Calculated properties

cubic aluminum arsenide (110) on CrVO4-type indium vanadate (112) by r2SCAN+rVV10 -> work of separation 1.33 J/m², shortest distance across 1.71 Å, interface dipole 0.0194 eV